DFT results

Q: What does AFQMC on cohesion (with the RPA's size correction) give for 3R-InAgO2?
A: The cohesive energy by AFQMC is 3.99 eV per atom and the share of the cohesive energy that comes from correlation is 50 %.

Task: estimate the AFQMC on cohesion (with the RPA's size correction) result for MgBe2P2 (space group P-3m1).
Answer: cohesive energy by AFQMC 3.73 eV per atom and share of the cohesive energy that comes from correlation 38 %